Computed values

formula & space group & system & theory & result \\
\hline
Na2CuCoSe2 & Pmma & double counting: fixed, bands: r2scan, kelvin: 600 & r2SCAN+DMFT at 600 K with no U on the anions and a fixed double counting, paramagnetic & maximum persistent local magnetic moment along one axis in the paramagnetic state (DMFT) 1.81 Bohr magnetons; largest DMFT instantaneous on-site magnetic moment (z component) 1.91 Bohr magnetons \\
ScTi3O6 & Ia-3 & double counting: following, bands: r2scan, kelvin: 600 & r2SCAN+DMFT at 600 K, paramagnetic & maximum persistent local magnetic moment along one axis in the paramagnetic state (DMFT) 0.93 Bohr magnetons; largest DMFT instantaneous on-site magnetic moment (z component) 1.31 Bohr magnetons \\
iron(II,III) oxide & Imma & u: 10.0, double counting: following, bands: pbesol, kelvin: 600 & PBEsol+DMFT at 600 K with U = 10 eV, paramagnetic & maximum persistent local magnetic moment along one axis in the paramagnetic state (DMFT) 4.85 Bohr magnetons; largest DMFT instantaneous on-site magnetic moment (z component) 4.86 Bohr magnetons \\
KTi(CN2)2 & P-3m1 & double counting: fixed, bands: r2scan, kelvin: 600 & r2SCAN+DMFT at 600 K with a fixed double counting, paramagnetic & maximum persistent local magnetic moment along one axis in the paramagnetic state (DMFT) 0.95 Bohr magnetons; largest DMFT instantaneous on-site magnetic moment (z component) 1.45 Bohr magnetons \\
bilayer Ruddlesden-Popper Sr3Mo2O7 & - & - & r2SCAN+DMFT at 600 K, paramagnetic & maximum persistent local magnetic moment along one axis in the paramagnetic state (DMFT) 0.76 Bohr magnetons; PM-state E_gap (DMFT) 0.0 eV \\
Co2Pd7Te6 & C2 & double counting: fixed, bands: r2scan, kelvin: 600 & r2SCAN+DMFT at 600 K with a fixed double counting, paramagnetic & maximum persistent local magnetic moment along one axis in the paramagnetic state (DMFT) 0.72 Bohr magnetons; largest DMFT instantaneous on-site magnetic moment (z component) 1.57 Bohr magnetons \\
NiAl3O6 & P1 & j: 0.1, double counting: following, bands: r2scan, kelvin: 600 & r2SCAN+DMFT at 600 K with J = 0.1 eV, paramagnetic & maximum persistent local magnetic moment along one axis in the paramagnetic state (DMFT) 0.79 Bohr magnetons; largest DMFT instantaneous on-site magnetic moment (z component) 1.16 Bohr magnetons \\
Cu2Cd3O5 & C2/c & double counting: following, kelvin: 600 & r2SCAN+DMFT at 600 K, paramagnetic & maximum persistent local magnetic moment along one axis in the paramagnetic state (DMFT) 0.84 Bohr magnetons; largest DMFT instantaneous on-site magnetic moment (z component) 0.93 Bohr magnetons \\
Cu2SnO4 & I41/amd & double counting: following, bands: r2scan, kelvin: 600 & r2SCAN+DMFT at 600 K, paramagnetic & maximum persistent local magnetic moment along one axis in the paramagnetic state (DMFT) 0.86 Bohr magnetons; largest DMFT instantaneous on-site magnetic moment (z component) 0.94 Bohr magnetons \\
Ni2O3 & Fdd2 & double counting: following, bands: r2scan, kelvin: 600 & r2SCAN+DMFT at 600 K, paramagnetic & maximum persistent local magnetic moment along one axis in the paramagnetic state (DMFT) 0.96 Bohr magnetons \\
V2SiO4 & Pnma & double counting: following, bands: r2scan, kelvin: 600 & r2SCAN+DMFT at 600 K, paramagnetic & maximum persistent local magnetic moment along one axis in the paramagnetic state (DMFT) 2.95 Bohr magnetons; largest DMFT instantaneous on-site magnetic moment (z component) 3.01 Bohr magnetons \\
FeTe2 & Pnma & double counting: fixed, bands: r2scan, kelvin: 600 & r2SCAN+DMFT at 600 K with a fixed double counting, paramagnetic & maximum persistent local magnetic moment along one axis in the paramagnetic state (DMFT) 0.00 Bohr magnetons; largest DMFT instantaneous on-site magnetic moment (z component) 1.42 Bohr magnetons \\
O'3-sodium nickel oxide & C2/m & double counting: following, bands: r2scan, kelvin: 600 & r2SCAN+DMFT at 600 K, paramagnetic & maximum persistent local magnetic moment along one axis in the paramagnetic state (DMFT) 1.00 Bohr magnetons; largest DMFT instantaneous on-site magnetic moment (z component) 1.30 Bohr magnetons \\
Ni7O8 & Fm-3m & double counting: following, bands: r2scan, kelvin: 600 & r2SCAN+DMFT at 600 K, paramagnetic & maximum persistent local magnetic moment along one axis in the paramagnetic state (DMFT) 1.87 Bohr magnetons; largest DMFT instantaneous on-site magnetic moment (z component) 1.91 Bohr magnetons \\